YAu7Al5 in Imm2 was studied in DFT-r2SCAN, where its states at the Fermi level per eV per atom of its element (Y 4d) equals 0.54, its states at the Fermi level per eV per atom of its element (Au 5d) equals 0.068 and its states at the Fermi level per eV per atom of its element (Al 3p) equals 0.21.

Within DFT-r2SCAN, Y<sub>5</sub>Pt<sub>6</sub> in Cmmm is found to have a states at the Fermi level per eV per atom of its element (Y 4d) of 0.63 and a states at the Fermi level per eV per atom of its element (Pt 5d) of 0.22.

Within DFT-r2SCAN, Pd<sub>3</sub>Zn<sub>4</sub> in R-3m is found to have a states at the Fermi level per eV per atom of its element (Pd 4d) of 0.19 and a states at the Fermi level per eV per atom of its element (Zn 3d) of 0.009.

Y<sub>3</sub>FeGa<sub>3</sub>Ge<sub>2</sub> in P-62m was studied in DFT-r2SCAN, where its states at the Fermi level per eV per atom of its element (Y 4d) equals 0.19, its states at the Fermi level per eV per atom of its element (Fe 3d) equals 0.65, its states at the Fermi level per eV per atom of its element (Ga 4s) equals 0.007, its states at the Fermi level per eV per atom of its element (Ga 4p) equals 0.043, its states at the Fermi level per eV per atom of its element (Ge 4s) equals 0.001 and its states at the Fermi level per eV per atom of its element (Ge 4p) equals 0.061.

Within DFT-r2SCAN, Mg<sub>3</sub>Sc<sub>4</sub>S<sub>8</sub> in C2/m is found to have a states at the Fermi level per eV per atom of its element (Sc 3d) of 0.90 and a states at the Fermi level per eV per atom of its element (S 3p) of 0.039.

Hf2Zr3Al in Pmc21 was studied in DFT-r2SCAN, where its states at the Fermi level per eV per atom of its element (Hf 5d) equals 1.07, its states at the Fermi level per eV per atom of its element (Zr 4d) equals 0.93 and its states at the Fermi level per eV per atom of its element (Al 3p) equals 0.33.

Within DFT-r2SCAN, La<sub>12</sub>Rh<sub>6</sub>In in Im-3 is found to have a states at the Fermi level per eV per atom of its element (La 5d) of 0.90, a states at the Fermi level per eV per atom of its element (La 4f) of 0.083, a states at the Fermi level per eV per atom of its element (Rh 4d) of 0.33, a states at the Fermi level per eV per atom of its element (In 5s) of 0.006 and a states at the Fermi level per eV per atom of its element (In 5p) of 1.14.

Ce2YRu2 in C2/c was studied in DFT-r2SCAN, where its states at the Fermi level per eV per atom of its element (Ce 5d) equals 0.73, its states at the Fermi level per eV per atom of its element (Ce 4f) equals 1.08, its states at the Fermi level per eV per atom of its element (Y 4d) equals 0.55 and its states at the Fermi level per eV per atom of its element (Ru 4d) equals 0.27.

ErPt in Pnma was studied in DFT-r2SCAN, where its states at the Fermi level per eV per atom of its element (Er 5d) equals 0.64 and its states at the Fermi level per eV per atom of its element (Pt 5d) equals 0.11.

Ag<sub>3</sub>Sn in Pm-3m was studied in DFT-r2SCAN, where its states at the Fermi level per eV per atom of its element (Ag 4d) equals 0.052, its states at the Fermi level per eV per atom of its element (Sn 5s) equals 0.086 and its states at the Fermi level per eV per atom of its element (Sn 5p) equals 0.60.

La<sub>2</sub>NiAl<sub>6</sub>Si<sub>4</sub> in R-3m was studied in DFT-r2SCAN, where its states at the Fermi level per eV per atom of its element (La 5d) equals 0.44, its states at the Fermi level per eV per atom of its element (La 4f) equals 0.058, its states at the Fermi level per eV per atom of its element (Ni 3d) equals 0.15, its states at the Fermi level per eV per atom of its element (Al 3p) equals 0.13 and its states at the Fermi level per eV per atom of its element (Si 3p) equals 0.13.

Ni2PtGe in P4/mmm was studied in DFT-r2SCAN, where its states at the Fermi level per eV per atom of its element (Ni 3d) equals 0.53, its states at the Fermi level per eV per atom of its element (Pt 5d) equals 0.28, its states at the Fermi level per eV per atom of its element (Ge 4s) equals 0.001 and its states at the Fermi level per eV per atom of its element (Ge 4p) equals 0.091.